First-principles data

V on Si's site with added H near the interface of nitrided SiO2 on the polar faces of 4H-SiC, 3.1 Å into 4H-SiC from interface 1, Si face (0001) of 4H-SiC against nitrided SiO2 by DFT (r2SCAN) (remark: one site in one model; not checked against measurements) => binding energy (bound if positive) versus interstitial H at a depth of 4.9 Å in 4H-SiC, Fermi energy at the VBM of 4H-SiC 1.07 eV, H trapping energy relative to the H interstitial 4.9 Å into 4H-SiC (positive = bound), E_F at the gap center of 4H-SiC 1.38 eV, dissociation energy to interstitial H 4.9 Å inside the 4H-SiC, Fermi level at the bottom of the 4H-SiC conduction band 0.54 eV